Simulation summary

PBEsol on HSE06 geometries predicts that a vacancy of Ge in rutile GeO2 (space group P42/mnm) (charge -2, spin 1, about Ci symmetry, nucleus: Ge with 6 O at 1.87 to 1.94 Å, 3.27 Å from the atom with the most spin, mean of 2 alike) (remark: the isotropic part lacks core polarization) has an isotropic hyperfine coupling A<sub>iso</sub> of the ⁷³Ge nucleus of 0.86 MHz and a uniaxial part (A∥ − A<sub>iso</sub>)/2 of the Ge-73 hyperfine tensor of -0.03 MHz.
r²SCAN on HSE06 geometries gives H<sub>i</sub>-P<sub>Si</sub> in zincblende Si<sub>0.5</sub>Ge<sub>0.5</sub> (an ordered alloy, charge +1, spin 1/2, about C3v symmetry, nucleus: Ge with 4 Si at 2.39 to 2.40 Å, 8.27 Å from the atom with the most spin, mean of 3 alike) (remark: this charge is never the stable one; the isotropic part lacks core polarization) an isotropic hyperfine coupling A<sub>iso</sub> of the ⁷³Ge nucleus of -6.16 MHz and a uniaxial part (A∥ − A<sub>iso</sub>)/2 of the Ge-73 hyperfine tensor of -0.28 MHz.